Calculated properties

Pd9Ni2Te (P4/mmm) was studied in SOGGA11 (remark: doubtful: it includes the strain energy of another functional's geometry), where its E_f equals -0.1 eV per atom.